A Zn atom (bonded to 4 O; 3.30 Å from the defect) at an O vacancy holding one H (charge +1; as H on metal; the missing O was bonded to 2 Ga and 1 Zn; nearest metals Ga at 1.6 Å, Ga at 2.0 Å, Zn at 2.5 Å, Zn at 3.1 Å and Zn at 3.3 Å) in amorphous gallium zinc oxide with an atomic Ga:Zn ratio of 1:1 was studied in LAK on r2SCAN geometries (remark: such values missed their lab check; a learned potential made the glass), where its C_Q(⁶⁷Zn) equals -30.0 MHz.